DFT results

## bare Ru(0001) surface, ordered monolayer of the thiol C11H25NS (R-SH → RS* + ½ H2, R = 11-aminoundecyl)
BEEF-vdW on rev-vdW-DF2 geometries results
remark: not checked against measurements; a small difference, which magnifies errors
incremental reaction energy per added molecule (3.97 → 4.54 nm⁻², negative if exothermic): -2.0 eV
incremental reaction energy per added molecule (4.54 → 5.29 nm⁻², negative if exothermic): -3.5 eV